Crystal & Space group & System & Method & Remark & Result \\
\hline
Ti2NbSb & P4/mmm & (110) surface, 7.3 Å film & r2SCAN meta-GGA & - & electronic density of states near the Fermi level (within about 0.2 eV) 1.145 states/eV per atom \\
rhombohedral Ba$_3$Sc$_4$O$_9$ & R$\bar{3}$m & substitutional Rb on the Ba site (RbBa) (9-fold site), x_Rb = 8.33% & r2SCAN meta-GGA & doubtful: the moment doesn't fit the electron count, so bands are partly filled on this k-mesh & theoretical widest band gap in the vicinity of the Fermi level 4.003 eV; theoretical energy of the lowest unoccupied state relative to the highest occupied state 0.000 eV \\
monoclinic K$_4$V$_2$O$_7$ (potassium pyrovanadate) & C2/m & substitutional Se on the O site (Se$_{\mathrm{O}}$) (site 1 of 3), x_Se = 3.57% & HSE06 hybrid DFT & - & theoretical widest band gap in the vicinity of the Fermi level 4.165 eV; theoretical energy of the lowest unoccupied state relative to the highest occupied state 4.165 eV \\
tetragonal HfIn$_2$ & P4/mmm & substitutional Hg on the In site (HgIn), 1 out of 16 & rMS-RPBEl & doubtful: it includes the strain energy of another functional's geometry & energy of substitution 0.16 eV \\
orthorhombic HfV$_3$Bi$_2$ & Cmcm & - & PET-OMat-S (machine-learned potential) & - & polycrystalline shear modulus in the Voigt-Reuss-Hill approximation 37.45 GPa; E$_{Hill}$ 96.26 GPa; highest Γ-point phonon frequency of the simulation cell 282.4 cm⁻¹; isotropic Poisson ratio (VRH) 0.285; longitudinal wave velocity of the polycrystalline aggregate 3.524 km/s; aggregate shear-wave velocity V$_S$ 1.933 km/s \\
trigonal Mg$_2$Ga$_2$S$_5$ & P$\bar{3}$m1 & 2D form, 2 layers thick & HISS & - & electron effective mass m* 0.20 m_e \\
monoclinic Li$_3$OsO$_4$ & C2/m & - & N12 & not the ground state & net magnetic moment μ 0.26 μB per atom \\
MnAg3Se4 & I-42m & Re substituting for Mn, 1 in 4 & r²SCAN+rVV10 & doubtful: it includes the strain energy of another functional's geometry & energy of substitution 0.65 eV \\